First-principles data

1. tetragonal Li₂HCl [P4/mbm]: PET-OMAD-S (machine-learned potential) V/N 13 Å³/atom
2. orthorhombic Mo₃Al₅ [Pmmm], at the lattice parameters of Ti₃Al₅: DFT-PBEsol density of states N(E) averaged over approximately E_F ± 0.2 eV 0.889 states/eV per atom